- triclinic ordered CuIn0.5Al0.5Se0.5S1.5 in P1: r2SCAN volumetric mass density 4.492 g/cc, mean NN distance 2.322 Å, a-axis lattice constant 5.474 Å, lattice parameter b 5.479 Å, lattice constant c 6.694 Å, average nearest-neighbor distance at the 4-coordinate In site 2.510 Å
- tetragonal Cu2AgMg in P4/mmm: SCAN atomic volume 14.1 A^3/atom
- cubic barium disilicide, (111) in-plane biaxial strain of +2%, no out-of-plane cell relaxation: LDA lowest optical-branch frequency at the BZ center (negative for an imaginary mode) 50.65 cm^-1
- rhombohedral InHf2S in R3m, in the Ti2InS lattice: BLYP density of electronic states g(E) within roughly 0.2 eV on either side of the Fermi level 0.465 states/eV per atom, average Fermi velocity 4.439 10⁵ m/s
- tetragonal ordered Mg0.25Hg0.75Te in I-42m: r2SCAN C33 50.00 GPa, C44 19.75 GPa, polycrystalline Poisson's ratio ν (Hill average) 0.344, isotropic aggregate VP 2.926 km s⁻¹, isotropic aggregate VS 1.428 km s⁻¹, Debye temperature from elastic wave velocities 145.9 K
- HfTiGe2O8 in I-4: r2SCAN (remark: without LO-TO splitting) highest-frequency Γ mode without LO–TO splitting 809 cm^-1
- SrPb3S4 in Pm-3m: LDA calculated energy band gap 0.18 eV
- B11 TiAu in P4/nmm, +3.38% shear strain between [110] and [001]: vdW-DF3-opt2 lowest optical-branch frequency at the BZ center (negative for an imaginary mode) 97.97 cm^-1
- orthorhombic ordered BaZn0.25Cd0.75Sn in Imm2: r2SCAN density of electronic states g(E) within roughly 0.4 eV on either side of the Fermi level 0.279 states/eV per atom, highest zone-center phonon frequency of the computed cell 161.8 cm^-1
- monoclinic Sn3Se4TeS in Cm: vdW-DF3-opt2 formation energy from the elements -0.32 eV per atom
- orthorhombic Ga2InN3 in Imm2, at p = 2.5 GPa: PBEsol atomic volume 12.4 A^3/atom
- trigonal InNaTe2 in P-3m1: PBEsol (remark: doubtful) low-frequency dielectric constant 21.0
- triclinic Sn3As2Se3S3 in P1: LDA atomic volume 25.0 A^3/atom
- Sr2Ca2Sb2S in I4/mmm: PBEsol direction-averaged hole mass mh (harmonic mean) 0.331 mₑ, Hill shear modulus 26.58 GPa, VRH Young's modulus 65.48 GPa, C11 98.83 GPa, C12 8.90 GPa
- trigonal Ga2In4P3As3 in P3m1: PBEsol formation energy from the elements -0.22 eV per atom
- MgLaCuP2 in P3m1: LDA direction-averaged hole mass mh (harmonic mean) 0.380 mₑ, Hill shear modulus 46.73 GPa, VRH Young's modulus 119.2 GPa, C11 159.6 GPa, C12 49.58 GPa
- AgGa2AsTe2 in I-4m2: r2SCAN volumetric mass density 5.731 g/cc, mean NN distance 2.589 Å, a-axis lattice constant 4.191 Å, lattice constant c 19.05 Å, average nearest-neighbor distance at the 4-coordinate Ga site 2.567 Å
- MoTeS4 in P2/m: r2SCAN (remark: doubtful: it includes the strain energy of another functional's geometry) formation energy from the elements -0.30 eV per atom
- YTi2N3 in P-3m1: r²SCAN+D3(BJ)-ATM atomic volume 10.8 A^3/atom
- rhombohedral ordered In0.5Al0.5P0.75As0.25 in R3m: GFN1-xTB (tight binding) atomic volume 24.0 A^3/atom
- tetragonal SnCu2Au2Sb in I4mm: HSE06 atomic volume 18.5 A^3/atom
- orthorhombic NaSnBr3 (sodium tin bromide) in Cmc21, biaxially strained by +1% in the (010) plane: r²SCAN+rVV10 (remark: without LO-TO splitting) highest-frequency Γ mode without LO–TO splitting 189 cm^-1
- trigonal Ca2H3Br in P-3m1: HSE06 (remark: without LO-TO splitting) highest-frequency Γ mode without LO–TO splitting 1080 cm^-1
- tetragonal Ru4ZrSi3 in P4/mmm: HSE06 density of electronic states g(E) within roughly 0.2 eV on either side of the Fermi level 0.073 states/eV per atom
- tetragonal ordered W0.5Mo0.5Ru in P4/mmm: PBEsol atomic volume 14.4 A^3/atom
- trigonal V2HfBaO8 in P-3m1: PBEsol Hill shear modulus 28.35 GPa, VRH Young's modulus 74.98 GPa, C11 131.6 GPa, C12 68.01 GPa, C13 37.76 GPa
- CdBe2S3 in I-4m2: PET-OMAD-S (machine-learned potential) Hill shear modulus 38.17 GPa, VRH Young's modulus 98.67 GPa, C11 135.2 GPa, C12 31.26 GPa, C13 62.90 GPa, C33 134.6 GPa
- tetragonal CuNaC2 in P4/mmm: SCAN electron band mass 0.34 mₑ
- ZrAl3-type InPd3, biaxially strained by +2% in the (100) plane: PBEsol (remark: doubtful: the average over energy may be far from the value at the Fermi level itself, and can even change the other way) density of electronic states g(E) within roughly 0.2 eV on either side of the Fermi level 0.483 states/eV per atom
- CdSnO3 in R3c: MACE-MPA-0 (machine-learned potential) atomic volume 12.8 A^3/atom
- PtAg2Cu4 in I4/mmm: MACE-MPA-0 (machine-learned potential) B0 111 GPa
- cubic Cu2GdMg in Fm-3m: PBEsol C12 58.67 GPa, C44 20.07 GPa, maximum local spin moment 7.051 μ_B, polycrystalline Poisson's ratio ν (Hill average) 0.368, isotropic aggregate VP 3.813 km s⁻¹, isotropic aggregate VS 1.744 km s⁻¹